DFT results

compound  space group  functional  remark  formation energy [eV/atom]
SrMgAg2In2  P-3m1  BLYP  doubtful: it includes the strain energy of another functional's geometry  -0.29